anatase TiO2(001) hydroxylated to 4.7 terminal OH groups/nm², Ti atom (in C4H13N2OTi; bonded to O and 2 N, and to O of the surface) of the adsorbed product of the step O-Ti(NMe2)3* + OH → O-Ti(NMe2)2(OH)* + NMe2 (earlier: Ti(NMe2)4 binds at O-H and loses NMe2 as HNMe2), surface concentration Γ = 0.78 nm⁻²
functional: r2SCAN+rVV10
remark: the real surface's full reconstruction is left out; the product may have lower forms
bond length Ti-O: 1.79 Å
shortest bond length Ti-N: 1.87 Å
longest bond length Ti-N: 1.90 Å
bond length Ti-O (to the surface): 1.92 Å
height above the adsorbate-free surface's top heavy atom: 1.8 Å